[r2SCAN with a full core hole] amorphous multicomponent oxide with In, Ga and Zn cations in a mole ratio of 4:2:3, O atom (neighbours Ga at 1.89 Å (which has 4 O), Zn at 1.97 Å (4 O), In at 2.13 Å (5 O), In at 2.21 Å (5 O); 2.91 Å from the defect) at an O vacancy (charge +2; the missing O was bonded to 1 In, 1 Ga and 2 Zn; nearest metals Zn at 2.1 Å, In at 2.5 Å, Ga at 2.6 Å, Zn at 2.7 Å and Zn at 3.5 Å), convolved with a 1 eV broadening function, energies calibrated on the observed peak of ZnO (remark: such values missed their lab check; a learned potential made the glass; includes a lasting rearrangement of the glass): O K-edge absorption onset at a cross section of 0.25 Mb = 532.72 eV, centre of gravity of the oxygen K-edge X-ray absorption spectrum over 528–548 eV = 538.45 eV, energy of the sole O K-edge XANES peak = 535.3 eV
[binary-encounter-Bethe (BEB) theory on G0W0 levels//ωB97X-D3(BJ)] gaseous La(iPrCp)2, name: bis(isopropylcyclopentadienyl)lanthanum (remark: not checked against measurements): 8 eV total electron ionisation (EI) cross-section = 2.29 Å², 10 eV total electron ionisation (EI) cross-section = 4.85 Å², 12 eV total electron ionisation (EI) cross-section = 7.34 Å², 15 eV total electron ionisation (EI) cross-section = 13.3 Å², 20 eV total electron ionisation (EI) cross-section = 24.0 Å², 30 eV total electron ionisation (EI) cross-section = 38.7 Å²
[rev-vdW-DF2] reaction Ir(CH2CHCHCH2)(Cp)* + H* → Ir(CH2CHCHCH2)* + CpH* on Ir(100) (remark: this method missed its lab check; the path may rise further; only an estimate, as no saddle converged): transition-state energy relative to the separately adsorbed reactants = 0.75 eV
[PBEsol on r2SCAN geometries] V2AlC [P63/mmc], Cr migration by the interstitial mechanism (remark: not checked against measurements): barrier to migration parallel to the (001) plane = 0.46 eV, Em (3D), upper bound = 4.35 eV, formation energy of the highest transition state for Cr migration, referenced to bulk Cr = 4.52 eV
[r²SCAN] Ga₂O₃ in the amorphous phase, O atom (bonded to 3 Ga at 1.84 to 2.00 Å) (the lower in coupling of 2 such), no defects, quench #8 (remark: such values missed their lab check; a learned potential made the glass; the sign means little, as η is near 1): ¹⁷O QCC (C_Q) = 5.26 MHz, EFG asymmetry parameter η = 0.93
[r2SCAN + T-matrix and Boltzmann transport] beta-CSi, Co in an interstitial position (Coᵢ), charge -1, defect conc. 1E20 cm-3, w/o free-carrier scattering (remark: this method missed its lab check on dopants that give free carriers; the defect's scattering is probably a little low; may not be converged in the phonon mesh): lattice thermal conductivity at 300 K with defect scattering from force-constant changes only (defect mass neglected) = 363 W/m·K
[r²SCAN] NiSi2 [Fm-3m], fluorite-type structure, in tension along [100], other stresses relaxed: length of the most stretched Si–Si bond at 27.5% tensile strain = 3.432 angstrom, length of the most stretched Si–Si bond at 30% tensile strain = 3.499 angstrom, length of the most stretched Si–Si bond at 32.5% tensile strain = 3.567 angstrom, length of the most stretched Si–Si bond at 35% tensile strain = 3.634 angstrom, length of the most stretched Si–Si bond at 37.5% tensile strain = 3.701 angstrom
[ωB97M-V/SMD//B3LYP-D4] reaction of the HF₂⁻ anion with TaO(OH)₂–OTaO(OH)₂ (model compound for Ta₂O₅) that cleaves the Ta–O linkage in water, 3 additional explicit H₂O, etchant at 1 mol L⁻¹, path starting with binding of the new group at the metal center (remark: this method missed its lab check; includes the metal's uptake of water; the metal may hold too few waters; forms with a further bridge, which can be much lower, were left out): G(reactant complex) − G(separated reactants) at 25 °C = -75.5 kJ/mol, G_rel of the Ta–F bond-forming, H-transfer transition state TS1 (25 °C, zero at separated reactants) = -52.6 kJ/mol, Gibbs free energy of the second transition state (H transfer) relative to the separated reactants at 25 °C = -101.7 kJ/mol, Gibbs energy of the 2nd intermediate with respect to the infinitely separated reactants at 25 °C (bond retained, new group other than water coordinated to the metal) = -121.8 kJ/mol, G_rel of the 3rd TS (Ta-F bond-forming step, T = 25 °C, zero at separated reactants) = -93.5 kJ/mol
[RPBE] Mn occupying Ni sites at the coincidence-lattice interface of NiAl(110) against Ta-terminated TaN(0001) (WC structure), 1 solute per 1.51 nm², 13:20 surface unit cell match, twist angle 16.1°, TaN strain 1.5% and -0.6% (remark: not checked against measurements; an idealized interface, with no sites tried inside the TaN): lowest segregation energy, referenced to a substitutional site in bulk NiAl (negative values favour segregation) = -0.53 eV
[HSE] alpha-Al₂O₃ [R-3c, rhombohedral], Al-site Mg complexed with Al-site Y (Mg(Al)–Y(Al)), charge +2, spin 3/2, about C1 symmetry, nucleus: Al with 6 O at 1.83 to 2.00 Å, 1.89 Å from the atom with the most spin (remark: the isotropic part lacks core polarization): ²⁷Al principal hyperfine constant Aii (smallest in magnitude) = -7.94 MHz, ²⁷Al principal hyperfine constant Aii (middle in magnitude) = -8.84 MHz, aluminum-27 A-tensor principal value with the largest magnitude = -9.21 MHz
[ωB97M-V//r2SCAN+rVV10 with a CCSD(T) cluster correction] β-Si₃N₄ (0001) surface with NH₂ and NH densities of 6.0 and 6.0 nm⁻², respectively, reaction N-H* + SbCl3 → N-SbCl2* + HCl (first ligand exchange), 1.50 nm² simulation cell (remark: not checked against measurements): E_ads before reaction (negative = bound) = -1.29 eV, energy of reaction between isolated reactants and isolated products = 0.21 eV
[HISS] near-interfacial O_i defect in an a-Al₂O₃/a-InGa₃Zn₂O₈ stack, 4.4 Å into amorphous InGa₃Zn₂O₈ from interface 1, bonded to 1 In + 2 O at charge +2 and to 1 Ga + 1 In + 1 Zn at charge -2 (remark: one site in one model; its depth differs with its charge; the same calculation in HSE06 missed its lab check): E(+2/+1) − EV, with EV of amorphous InGa₃Zn₂O₈ = 1.42 eV, E(+1/0) − EV, with EV of amorphous InGa₃Zn₂O₈ = 1.68 eV
[r2SCAN+rVV10//rev-vdW-DF2] CH₃CH₂OH* → CH₃CHOH* + H* on EtCp-precovered Rh(111) (1.9 EtCp/nm²), periodic surface cell of 1.57 square nanometres (remark: the same calculation in rev-vdW-DF2 missed its lab check on clean surfaces' barriers; the slab's lower magnetic state isn't used; it binds differently on the clean surface; the clean surface's cell may differ in width): ETS(covered) − ETS(clean), both relative to the gas phase = 0.26 eV
[r²SCAN] amorphous In-Ga-Zn oxide (In:Ga:Zn = 2:1:3), O atom (bonded to 1 In, 1 Ga and 2 Zn; 2.80 Å from the defect) at an O vacancy (charge +2; the missing O was bonded to 2 Ga and 1 Zn; nearest metals Ga at 1.4 Å, Zn at 2.2 Å, Ga at 2.5 Å, Zn at 2.7 Å and Zn at 2.8 Å) (remark: not checked against measurements; a learned potential made the glass; includes a lasting rearrangement of the glass; without the cell's charged background, about 0.2 eV higher per unit of positive charge; with the core hole its sign may differ): initial-state O 1s core-level binding energy shift relative to the O average in the defect-free film = 0.14 eV, O 1s BE shift (initial state only, same atom, defective minus pristine) = 0.33 eV
[RPBE on r2SCAN geometries] Si₂Ti [Cmcm, orthorhombic], Hf diffusion via vacancies, replacing titanium, paired with a titanium vacancy, axes a < c < b, rich limits from the pure elements or spontaneous vacancy formation, competing compounds not considered (remark: the same calculation in r2SCAN missed its lab check; diffusion in real samples may be far faster): diffusion activation energy at the equilibrium vacancy concentration under Ti-rich conditions = 7.50 eV, diffusion activation energy at the equilibrium vacancy concentration under Si-rich conditions = 6.12 eV
[r²SCAN] amorphous Ga-Zn oxide (Ga:Zn = 5:1), O atom (bonded to 2 Ga and 2 Zn; 3.22 Å from the defect) at an O vacancy (charge +2; the missing O was bonded to 3 Ga; nearest metals Ga at 1.6 Å, Ga at 2.2 Å, Ga at 2.6 Å, Ga at 3.3 Å and Ga at 3.4 Å) (remark: such values missed their lab check; a learned potential made the glass; includes a lasting rearrangement of the glass): ¹⁷O QCC (C_Q) = 2.54 MHz, EFG asymmetry parameter η = 0.19
[TASK on r2SCAN+rVV10 geometries] ferroelectric Pca2_1 ZrO₂(001) film sandwiched between Mo(110) electrodes under short-circuit conditions, 8 cation planes thick, bcc Mo strained to fit the film, abrupt single-domain model, polarization counted from cubic fluorite, with 1 O removed for each outermost cation at its top interface, polarized toward the top interface (remark: not checked against measurements): out-of-plane electric field in the film (negative when opposite to the polarization) = -5.8 MV/cm
[r²SCAN] MgAl2O4 spinel [Fd-3m], interstitial Ru (remark: this charge state isn't settled): Bader charge on Ru for defect charge state q = 0 = -0.35 e
[HSE06-D3(BJ)//r2SCAN+rVV10] AlN(10-10) passivated with one NH₂ group per top-layer Al and one H atom per top-layer N, reaction N-AlMeCl* + H → N-AlCl* + CH4 (ligand's removal by a hydrogen atom; following N-H* + AlMe2Cl → N-AlMeCl* + CH4; the grafted Al is bonded to one N and one NH2 of the surface), computational cell spanning 0.93 nm^2: calculated thin-slab band gap including surface states before the reaction = 4.93 eV, top of the slab's occupied states referenced to vacuum before the step = -6.43 eV, energy of the slab's lowest unoccupied state relative to the vacuum level before reaction = -1.50 eV, calculated gap between the highest occupied and lowest unoccupied levels of the thin slab at the transition state (surface states included) = 1.57 eV, calculated thin-slab band gap with surface states for the product surface after any gaseous product has desorbed = 2.06 eV, position of the slab's highest filled level on the vacuum scale following the reaction and release of any volatile product = -4.10 eV
[r²SCAN] amorphous In-Zn mixed oxide with a molar In-to-Zn ratio of 1:1, O atom (bonded to 1 In and 2 Zn; 3.33 Å from the defect) at an O vacancy with one H 2.0 Å away (charge -1; as H on metal; the missing O was bonded to 1 In and 3 Zn; the metals nearest to the vacant site are In at 1.6 Å, Zn at 1.9 Å, Zn at 2.1 Å, Zn at 2.6 Å and Zn at 3.3 Å) (remark: such values missed their lab check; a learned potential made the glass; it may ionize in a larger cell; metals trap two of the electrons, and in HSE06 such forms are almost never as stable as charge +1): ¹⁷O QCC (C_Q) = 3.69 MHz, EFG asymmetry parameter η = 0.59
[DD-r2SCAN] sphalerite-type CdTe, Cd-site Cu (Cu(Cd)), lowest-energy configuration for each charge state (remark: not checked against measurements): relaxation volume in charge state -1 with the Fermi level at the valence band maximum = -23.6 Å³, defect relaxation volume in charge state -1 at EF = E_CBM = -37.0 Å³, sensitivity of the defect formation energy to biaxial tensile strain in the (001) plane, charge state -1, electron chemical potential at the VBM = 41 meV/%, formation energy strain slope, uniaxial tension ∥ [110], q = -1, EF − E_VBM = 0 = 20 meV/%
[r²SCAN] Si_2O≡Si dangling bond near the Si(001)/Al₂O₃ interface, 0.6 Å into the Si from interface 2, the lower (001) face of Si against Al2O3, total charge 0, reaction: Si• + HCl → Si-Cl + H (remark: one path at one site in one model; the released atom ends up bonded, not free; an end point may not be fully relaxed; more than one step, with one saddle converged; the path dips below its end; not checked against measurements): activation energy for the reverse reaction, Ea,r = 1.37 eV
[r2SCAN with a full core hole] amorphous multicomponent oxide with In, Ga and Zn cations in a mole ratio of 1:3:6, O atom (neighbours Ga at 1.82 Å (which has 4 O), Zn at 1.98 Å (4 O), In at 2.06 Å (4 O)), melt-quench model no. 7, without defects, 1 eV smearing, energy calibration from the experimental ZnO peak position (remark: such values missed their lab check; a learned potential made the glass): O K-edge absorption onset at a cross section of 0.25 Mb = 532.02 eV, centre of gravity of the oxygen K-edge X-ray absorption spectrum over 528–548 eV = 538.44 eV, 1st peak energy in O K-XANES (of 2 peaks) = 534.1 eV, energy of the 2nd of 2 maxima in the oxygen K-edge X-ray absorption spectrum = 535.9 eV
[r2SCAN+rVV10] otherwise adsorbate-free β2(2×4) InAs(001), reaction PH3(g) + CH3* → PH2* + CH4(g) (exchange with a surface group; the molecule's H atom bonds to the surface group's C atom, and the rest of the molecule stays on the surface) at a surface In atom at the trench's edge, adjacent As-H group, surface supercell of 2.96 nm² (remark: not checked against measurements): E_ads before reaction (negative = bound) = -0.72 eV, energy of reaction between isolated reactants and isolated products = -0.51 eV, ΔE_rxn from the separated reactants to the separated products, at the most favourable site found = -0.93 eV, product-complex energy relative to the separated reactants (products adsorbed, not yet desorbed) = -0.77 eV, E_des of the gaseous product = 0.26 eV